Computed values

2,3-dimethyl-1,3-butadiene adsorbed on α-cristobalite SiO2(101) with 4.9 single silanols per nm², coverage 0.61 × 10¹⁴ cm⁻², molecular state by HSE06-D3//r²SCAN+rVV10 (remark: the same calculation in r2SCAN+rVV10 missed its lab check) -> adsorption energy (negative if bound) -0.66 eV
CF₃ on F-terminated monoclinic HfO₂(1̄11), 18.3 F per nm², coverage 0.76 × 10¹⁴ cm⁻², molecular state by rev-vdW-DF2//r²SCAN+rVV10 (remark: not checked against measurements; the surface is metastable, as it has a lower form) -> adsorption energy (negative if bound) -0.17 eV
Mo(CO)6 adsorbed on Si(100)-(2×1), with one H on each dimer atom, coverage 0.85 per nm², intact by rev-vdW-DF2//r²SCAN+rVV10 (remark: not checked against measurements) -> adsorption energy (negative if bound) -0.37 eV
AlBr₃ on hydroxylated α-Al₂O₃(0001) with 15.3 bridging OH per nm², coverage 0.73 × 10¹⁴ cm⁻², molecular state by RPBE-D3//r²SCAN+rVV10 (remark: not checked against measurements; counts from the monomer, though the vapour can be largely dimers) -> adsorption energy (negative if bound) -2.56 eV
HF* on F-precovered Mo(321), 7.2 F nm⁻², slab cell with a surface area of 1.11 nm² by RPBE//rev-vdW-DF2 (remark: the same calculation in rev-vdW-DF2 missed its lab check on clean surfaces; an adsorbed state may be short-lived) -> adsorption energy (negative if bound) -0.08 eV, change in adsorption energy from the clean surface (positive if weaker) 0.19 eV
C2H6 adsorbed on β-Si3N4(0001) with 6.0 F and 6.0 NH per nm², coverage 0.67 per nm², intact by r²SCAN+rVV10 (remark: not checked against measurements) -> adsorption energy (negative if bound) -0.28 eV
atomic fluorine adsorbed on ruthenium (0001) with CO preadsorbed at 3.9 per nm², slab cell with a surface area of 1.02 nm² by RPBE//rev-vdW-DF2 (remark: the same calculation in rev-vdW-DF2 missed its lab check on clean surfaces) -> adsorption energy (negative if bound) -3.72 eV, change in adsorption energy from the clean surface (positive if weaker) 0.02 eV